Simulation summary

## In2Ga2N3As [Pmm2], +3.6% biaxial strain in the (010) plane, other dimensions held
DFT-LDA results
DOS within ~0.2 eV of E_F: 0.134 states/eV per atom
strain energy: 33.96 meV atom⁻¹
mean in-plane stress σ_∥ (positive = tensile): 8.894 GPa

## RuRhP [F-43m]
optB88-vdW results
DOS within ~0.2 eV of E_F: 1.007 states/eV per atom
average Fermi velocity: 4.609 10⁵ m/s

## calcium silver silicide CaAg5Si [P4/mmm], on the lattice of CaPd5Si
HSE12s results
DOS within ~0.2 eV of E_F: 0.308 states/eV per atom

## PbSi4C [Imm2]
vdW-DF3-opt1 results
DOS within ~0.2 eV of E_F: 0.283 states/eV per atom

## barium ruthenium iridium arsenide BaRuIrAs2 [I-4m2]
DFT (PBEsol) results
DOS within ~0.2 eV of E_F: 0.475 states/eV per atom
arithmetic mean of the Voigt and Reuss shear moduli: 46.59 GPa
aggregate Young's modulus Y (VRH): 119.5 GPa
C11: 193.6 GPa
C12: 73.67 GPa
C13: 57.07 GPa

## intermetallic YCu2Al [R-3m]
SCAN results
DOS within ~0.2 eV of E_F: 0.464 states/eV per atom
average Fermi velocity: 6.167 10⁵ m/s

## intermetallic MoPt3Zn2 [P4/mmm]
HSE06 hybrid DFT results
DOS within ~0.2 eV of E_F: 0.367 states/eV per atom
arithmetic mean of the Voigt and Reuss shear moduli: 97.89 GPa
aggregate Young's modulus Y (VRH): 255.1 GPa
C11: 431.6 GPa
C12: 78.12 GPa
C13: 159.3 GPa

## intermetallic La3Zn2Ga [P4/mmm], -0.75% biaxial strain in the (100) plane
DFT (PBEsol) results
DOS within ~0.2 eV of E_F: 1.036 states/eV per atom
strain energy: 0.467 meV atom⁻¹
mean in-plane stress σ_∥ (positive = tensile): -0.444 GPa

## TaV2SiC4 [P3m1], +2% biaxial strain in the (10-10) plane
r2SCAN+SOC results
DOS within ~0.2 eV of E_F: 0.593 states/eV per atom
strain energy: 11.15 meV atom⁻¹
mean in-plane stress σ_∥ (positive = tensile): 7.412 GPa

## Ti2TaNbN4 [I4/mmm]
DFT (PBEsol) results
DOS within ~0.2 eV of E_F: 0.432 states/eV per atom
arithmetic mean of the Voigt and Reuss shear moduli: 175.6 GPa
aggregate Young's modulus Y (VRH): 446.5 GPa
C11: 696.6 GPa
C12: 141.3 GPa
C13: 130.0 GPa

## ordered W0.5Mo0.5Ru [I4/mmm]
LDA (VWN)+SOC results
DOS within ~0.2 eV of E_F: 1.040 states/eV per atom
average Fermi velocity: 5.428 10⁵ m/s

## yttrium cobalt germanide YCo2Ge2 [I4/mmm]
DFT (PBEsol) results
DOS within ~0.2 eV of E_F: 0.650 states/eV per atom
free-carrier plasma energy averaged over all directions: 3.828 eV
basal-plane Drude plasma energy ħω_p: 3.201 eV
c-axis unscreened plasma energy: 4.845 eV
mean ρ_0 × λ over crystal directions: 14.10 10⁻¹⁶ Ω m²
ρλ perpendicular to the c-axis: 17.34 10⁻¹⁶ Ω m²

## NaCO3 [R-3c]
HISS results
remark: doubtful: the average over energy may be far from the value at the Fermi level itself, and can even change the other way
DOS within ~0.2 eV of E_F: 0.742 states/eV per atom

## strontium iron cobalt silicide SrFeCoSi2 [I-4m2], +2.25% biaxial strain in the (001) plane
rSCAN results
DOS within ~0.2 eV of E_F: 0.524 states/eV per atom

## intermetallic Ti2TaAl5 [Pmmm]
DFT (PBEsol) results
DOS within ~0.2 eV of E_F: 0.409 states/eV per atom
arithmetic mean of the Voigt and Reuss shear moduli: 86.33 GPa
aggregate Young's modulus Y (VRH): 211.0 GPa
polycrystalline Poisson's ratio ν (Hill average): 0.222
longitudinal acoustic velocity (polycrystalline average): 6.670 km/s
S-wave velocity of the polycrystalline material: 3.988 km/s

## intermetallic Mn2Fe2Ni [I4mm]
DFT (PBEsol) results
remark: doubtful
DOS within ~0.2 eV of E_F: 1.047 states/eV per atom
spin polarization ratio near the Fermi energy: 25.10 %
arithmetic mean of the Voigt and Reuss shear moduli: 109.2 GPa
aggregate Young's modulus Y (VRH): 277.2 GPa
C11: 438.0 GPa
C12: 16.89 GPa

## intermetallic Sr2CuZn [R3m], +2.4% uniaxial strain along [11-20]
r2SCAN meta-GGA results
DOS within ~0.2 eV of E_F: 0.673 states/eV per atom
average Fermi velocity: 5.152 10⁵ m/s
strain energy: 1.337 meV atom⁻¹
σ (uniaxial, tension positive): 0.584 GPa

## intermetallic WRuIr2 [I-4m2]
HSE06 hybrid DFT results
DOS within ~0.2 eV of E_F: 0.497 states/eV per atom
average Fermi velocity: 5.631 10⁵ m/s

## intermetallic Mg3Zn2In [P4/mmm]
HSE06 hybrid DFT results
DOS within ~0.2 eV of E_F: 0.314 states/eV per atom

## intermetallic Nb2Zn [I4/mmm]
DFT (PBEsol) results
DOS within ~0.2 eV of E_F: 0.849 states/eV per atom
average Fermi velocity: 2.903 10⁵ m/s
arithmetic mean of the Voigt and Reuss shear moduli: 67.58 GPa
aggregate Young's modulus Y (VRH): 178.6 GPa
C11: 228.2 GPa
C12: 158.6 GPa

## yttrium zinc silicide Y2ZnSi [Amm2]
rev-vdW-DF2 results
DOS within ~0.2 eV of E_F: 0.971 states/eV per atom
average Fermi velocity: 2.283 10⁵ m/s

## Z phase (NbCrN), +2% uniaxial strain along [001]
HSE06 hybrid DFT results
DOS within ~0.2 eV of E_F: 0.293 states/eV per atom
strain energy: 6.226 meV atom⁻¹
σ (uniaxial, tension positive): 8.727 GPa

## intermetallic Nb2Pt [I4/mcm], at 12 GPa
HSE06 hybrid DFT results
DOS within ~0.2 eV of E_F: 0.669 states/eV per atom

## WRh4Al3 [P4/mmm]
DFT-LDA results
DOS within ~0.2 eV of E_F: 0.338 states/eV per atom